Simulation summary

Sc3Mn2Ag (P4/mmm, No. 123) | vdW-DF2 | net spin moment: 0.5 Bohr magnetons per atom